Computed values

compound, symmetry, functional, net spin moment [μB per atom]
RhSn2, I4/mcm, DFT-r2SCAN, 0.00
orpiment (As2S3), -, r2SCAN+rVV10, 0.00